First-principles data

Within BEEF-vdW on rev-vdW-DF2 geometries, an ordered monolayer of the alcohol C8H18O (R-OH → RO* + H*, R = octyl, H* on a surface anion) on bare ($\bar{1}$11)-oriented monoclinic HfO$_{2}$ surface (remark: this kind of calculation missed its lab check; at one density or more, protons moved, so the layer isn't quite the equation's product) is found to have a packing density with the lowest energy per molecule (out of 2.29 and 4.58) of 2.29 molecules/nm².